Computed values

r2SCAN meta-GGA predicts that orthorhombic NbW<sub>3</sub>Mo<sub>2</sub> (space group Imma, orthorhombic) has a Nb 4d PDOS at E<sub>F</sub> (states/eV/Nb atom) of 0.36, a W 5d PDOS at E<sub>F</sub> (states/eV/W atom) of 0.31 and a Mo 4d PDOS at E<sub>F</sub> (states/eV/Mo atom) of 0.33.